Computed values

| Crystal | Method | Remark | Result |
|---|---|---|---|
| SiClI adsorbed on Si-terminated tetragonal MoSi2(112) | RPBE//rev-vdW-DF2 | the same calculation in rev-vdW-DF2 missed its lab check | reaction energy of formation from gaseous HCl, SiH4, HI and H2 -1.50 eV |
| SiHF2 on Si-terminated NbSi2(10-12) | r2SCAN+rVV10//rev-vdW-DF2 | the same calculation in rev-vdW-DF2 missed its lab check | ΔE_form with HF, SiH4 and H2 gases as the energy reference -3.32 eV |